Computed values

When an H atom (neighbours Ga at 1.62 Å (which has 3 O), In at 2.14 Å (4 O); nearest O at 2.78 and 2.81 Å) at an O vacancy holding one H (charge 0; as H on metal; the missing O was bonded to 2 In and 1 Ga; nearest metals Ga at 1.7 Å, In at 2.3 Å, In at 3.3 Å, Ga at 3.5 Å and Zn at 3.7 Å) in a-InGaZnO4 cooled at a rate of 270 × 10¹² K/s is calculated with r²SCAN (remark: not checked against measurements; a learned potential made the glass; this form is never the stable one in HSE06), the isotropic ¹H hyperfine coupling is 14.6 MHz, the principal ¹H hyperfine value (smallest in size) is 12.2 MHz, the principal ¹H hyperfine value (middle in size) is 12.4 MHz and the principal ¹H hyperfine value (largest in size) is 19.2 MHz.

When an H atom (no metal; nearest O at 2.23 and 2.35 Å) with the most spin in its sphere at interstitial H (charge 0; as unbonded H; nearest metals Ga at 2.4 Å, Ga at 2.7 Å, Ga at 2.8 Å, Ga at 2.9 Å and Ga at 3.0 Å) in Ga2O3 (amorphous) is calculated with r²SCAN (remark: a learned potential made the glass; this form is never the stable one in HSE06), the isotropic ¹H hyperfine coupling is 1339 MHz, the principal ¹H hyperfine value (smallest in size) is 1333 MHz, the principal ¹H hyperfine value (middle in size) is 1338 MHz and the principal ¹H hyperfine value (largest in size) is 1345 MHz.